DFT results

- monoclinic MgCdZn₂O₄ (#8): DFT-PBE theoretical energy band gap 0.90 eV
- orthorhombic Ba₂SrTi₃O₉ (#65), under an applied pressure of 8 GPa: GLLB-SC theoretical energy band gap 3.91 eV
- trigonal Ga₃PAs₂ (#156), under biaxial strain of +0.5% in the (0001) plane: r2SCAN+D3(BJ) theoretical energy band gap 0.99 eV
- orthorhombic In₂Ga₂P₃Sb (#38): LAK theoretical energy band gap 0.26 eV
- orthorhombic GePN₃ (#38): PBE0@PBE theoretical energy band gap 2.72 eV
- Rb2TlScCl6 (Fm-3m): GLLB-SC theoretical energy band gap 5.41 eV
- tetragonal HfZr₂TiO₈ (#111), under an applied pressure of 7.5 GPa: DFT-PBE theoretical energy band gap 3.48 eV
- tetragonal La₃Ti₂N₃O₄ (#119), -1.5% uniaxial deformation along [001]: DFT (LDA) theoretical energy band gap 0.85 eV